| formula | case | method | remark | result |
|---|---|---|---|---|
| the aqueous cleavage of the Si-O bond of Si(OH)2-O in the ring Si(OH)2O(SiH2O)2 (a cluster model of strained SiO2) by F⁻ with NH4⁺ | 3 further explicit waters, etchant at 1 mol/L, its parts already together, associative path | ωB97M-V/SMD//B3LYP-D4 | this method missed its lab check | relative electronic energy of the pre-reactive complex (separated reactants set to zero) -56.1 kJ/mol; electronic energy of the first saddle point (Si–F bond formation) measured from the separated reactants -39.6 kJ/mol; E_el(adduct intermediate) − E_el(separated reactants) -52.0 kJ/mol; second-step (Si–O bond scission) transition-state electronic energy relative to the reactants at infinite separation -21.8 kJ/mol; product complex (PC) electronic energy relative to infinitely separated reactants -50.3 kJ/mol |
| cleavage of the Si–O bond by aqueous F⁻ in the Si(OH)2F-OSiH3 cluster model of SiO2 | associative pathway, 6 additional explicit waters, etchant concentration 1 mol/L | ωB97M-V/SMD//B3LYP-D4 | this method missed its lab check | relative electronic energy of the pre-reactive complex (separated reactants set to zero) -67.7 kJ/mol; electronic energy of the first saddle point (Si–F bond formation) measured from the separated reactants -48.4 kJ/mol; E_el(adduct intermediate) − E_el(separated reactants) -75.0 kJ/mol; second-step (Si–O bond scission) transition-state electronic energy relative to the reactants at infinite separation -14.4 kJ/mol; product complex (PC) electronic energy relative to infinitely separated reactants -47.7 kJ/mol |
| aqueous reaction of H2SO4 with Ti(OH)3-NHTi(OH)3 (a model cluster for the oxidised surface of titanium nitride) that breaks the Ti–N bond | microsolvated by 3 additional H2O, c(preassociated etchant) = 1 mol/L, entering ligand first adds to the metal center | ωB97M-V/SMD//B3LYP-D4 | this method missed its lab check; includes the metal's uptake of water; the metal may hold too few waters; forms with a further bridge, which can be much lower, were left out | relative electronic energy of the pre-reactive complex (separated reactants set to zero) -177.1 kJ/mol; electronic energy of the first saddle point (Ti–O bond formation) measured from the separated reactants -157.5 kJ/mol; third-step (Ti–N bond scission) transition-state electronic energy relative to the reactants at infinite separation -133.7 kJ/mol |
| cleavage of the Si–O bond by aqueous F⁻ in the SiF3-OSiH3 cluster model of SiO2 | without additional explicit water molecules, etchant 1 mol L⁻¹, associative route | ωB97M-V/SMD//B3LYP-D4 | this method missed its lab check; with so few waters the separated reactants lie too high, so the etchant seems too reactive | relative electronic energy of the pre-reactive complex (separated reactants set to zero) -4.0 kJ/mol; E_el(adduct intermediate) − E_el(separated reactants) -147.1 kJ/mol; product complex (PC) electronic energy relative to infinitely separated reactants 12.2 kJ/mol |
| aqueous cleavage of the Si-O bond of Si-OH at a corner of the cube Si8O12, whose other corners bear H (a cluster model of SiO2) by H3PO4 | associative pathway, 3 additional explicit waters, etchant concentration 1 mol/L | ωB97M-V/SMD//B3LYP-D4 | this method missed its lab check | relative electronic energy of the pre-reactive complex (separated reactants set to zero) -50.7 kJ/mol; electronic energy of the first saddle point (Si–O bond formation) measured from the separated reactants -14.8 kJ/mol; ΔE_el (separated reactants → INT1 adduct) -18.6 kJ/mol; electronic energy of the addition intermediate Int2 relative to the separated-reactant asymptote -3.4 kJ/mol; third-step (Si–O bond scission) transition-state electronic energy relative to the reactants at infinite separation 3.1 kJ/mol; product complex (PC) electronic energy relative to infinitely separated reactants -48.4 kJ/mol |
| the aqueous cleavage of the Si-O bond of Si(OH)2F-OSi(OH)3 (a cluster model of SiO2) by HF2⁻ | 2 further explicit waters, etchant at 1 mol/L, associative path | ωB97M-V/SMD//B3LYP-D4 | this method missed its lab check | relative electronic energy of the pre-reactive complex (separated reactants set to zero) -79.8 kJ/mol; electronic energy of the first saddle point (Si–F bond formation) measured from the separated reactants -53.1 kJ/mol; E_el(adduct intermediate) − E_el(separated reactants) -77.9 kJ/mol; electronic energy of TS2 (Si-O bond cleavage and H transfer) relative to the separated reactants -47.6 kJ/mol; product complex (PC) electronic energy relative to infinitely separated reactants -98.6 kJ/mol |
| H3O⁺-mediated In–As bond hydrolysis in In(OH)2(H2O)–AsH2 (InAs cluster model) in aqueous solution | hydrolysis reaction, 6 additional explicit waters, etchant concentration 1 mol/L | ωB97M-V/SMD//B3LYP-D4 | this method missed its lab check; includes the metal's uptake of water; the metal may hold too few waters | relative electronic energy of the pre-reactive complex (separated reactants set to zero) -131.6 kJ/mol; electronic energy of the first transition state relative to the separated reactants (3 H transfers) -20.8 kJ/mol; electronic energy of the intermediate relative to the separated reactants (with the bond whole and no new group other than water on the metal) -84.9 kJ/mol; product complex (PC) electronic energy relative to infinitely separated reactants -78.4 kJ/mol |
| In–O bond cleavage in In(OH)2(H2O)-OIn(OH)2(H2O) (a cluster model of In2O3) by H2PO4⁻ in aqueous solution | explicit solvation by 3 further H2O, 1 mol dm⁻³ etchant, mechanism in which the metal first coordinates the new ligand | ωB97M-V/SMD//B3LYP-D4 | this method missed its lab check; includes the metal's uptake of water; the metal may hold too few waters; forms with a further bridge, which can be much lower, were left out | relative electronic energy of the pre-reactive complex (separated reactants set to zero) -140.6 kJ/mol; ΔE_elec of TS1 (In–O formation, H transfer) vs. separated reactants -123.9 kJ/mol; electronic energy change from separated reactants to the intermediate in which the metal has gained a ligand other than water and the bond is still intact -170.3 kJ/mol; second-step (In–O bond scission) transition-state electronic energy relative to the reactants at infinite separation -133.6 kJ/mol; product complex (PC) electronic energy relative to infinitely separated reactants -141.8 kJ/mol |
| the aqueous cleavage of the Si-O bond of Si(CH3)2(OH)-OH (a cluster model of a low-k organosilicate) by water (helped by H3PO4) | 3 further explicit waters, etchant at 1 mol/L, direct path with no adduct | ωB97M-V/SMD//B3LYP-D4 | this method missed its lab check | relative electronic energy of the pre-reactive complex (separated reactants set to zero) -51.1 kJ/mol; electronic energy of the transition state relative to the separated reactants (Si-O forms, Si-O breaks and H transfer) 24.0 kJ/mol; product complex (PC) electronic energy relative to infinitely separated reactants -47.3 kJ/mol |
| the aqueous cleavage of the Si-O bond of Si(OH)3-OSi(NH2)3 (a cluster model of silicon oxynitride) by F⁻ | 3 further explicit waters, etchant at 1 mol/L, associative path | ωB97M-V/SMD//B3LYP-D4 | this method missed its lab check | relative electronic energy of the pre-reactive complex (separated reactants set to zero) -70.0 kJ/mol; electronic energy of the first saddle point (Si–F bond formation) measured from the separated reactants -39.3 kJ/mol; E_el(adduct intermediate) − E_el(separated reactants) -52.5 kJ/mol; second-step (Si–O bond scission) transition-state electronic energy relative to the reactants at infinite separation -23.2 kJ/mol; product complex (PC) electronic energy relative to infinitely separated reactants -53.1 kJ/mol |
| the aqueous oxidation of the Si-C bond of Si(OSiH3)(OH)2-CH3 (a cluster model of a low-k organosilicate) by H2O2 with F⁻ | 3 further explicit waters, etchant at 1 mol/L, its parts already together, multistep oxidation | ωB97M-V/SMD//B3LYP-D4 | this method missed its lab check | relative electronic energy of the pre-reactive complex (separated reactants set to zero) -52.8 kJ/mol; ΔE_elec of TS1 (Si–O formation, H transfer) vs. separated reactants 24.4 kJ/mol; E_el(adduct intermediate) − E_el(separated reactants) 6.5 kJ/mol; electronic energy of the second transition state relative to the separated reactants (C-O forms, Si-C breaks, O-O breaks and 2 H transfers) 113.8 kJ/mol; product complex (PC) electronic energy relative to infinitely separated reactants -388.1 kJ/mol |
| H3O⁺-assisted cleavage of the Si–N bond of Si(NH2)(OH)2-NHSiH3 (a Si3N4 model cluster) by H3PO4 in water | 1 M pre-complexed etchant, +3 explicit H2O, associative route | ωB97M-V/SMD//B3LYP-D4 | this method missed its lab check | relative electronic energy of the pre-reactive complex (separated reactants set to zero) -103.5 kJ/mol; electronic energy of the first saddle point (Si–O bond formation) measured from the separated reactants -91.2 kJ/mol; ΔE_el (separated reactants → INT1 adduct) -125.5 kJ/mol; E_el(TS2, H transfer) − E_el(separated reactants) -101.5 kJ/mol; electronic energy of the addition intermediate Int2 relative to the separated-reactant asymptote -146.1 kJ/mol; third-step (Si–N bond scission) transition-state electronic energy relative to the reactants at infinite separation -111.6 kJ/mol |